Formula & Case & Theory & Remark & Mean energy of the second-lowest minority-spin V d level in the conduction band above the valence band edge [eV] & Bottom of the second-lowest minority-spin V d level in the conduction band above the valence band edge [eV] & E$_{max}$ of the second-lowest minority-spin V d level in the CB, referenced to the valence band maximum [eV] & Filling of the second-lowest minority-channel V d resonance in the conduction band [%] & V character of the second-lowest minority-spin V-d level in the CB [%] \\
\hline
heavily vanadium-doped β-Ga$_{2}$O$_{3}$ (C2/m) with dopants occupying 4.17% of the gallium sites (1.6×10²¹ atoms/cm³) & ordered array of neutral impurities, 6 nearest-neighbor O, pure host's r2SCAN lattice, local symmetry C$_{s}$, spin-orbit coupling neglected & TASK on r²SCAN geometries & not checked against measurements & 6.77 & 6.15 & 8.14 & 0.0 & 59 \\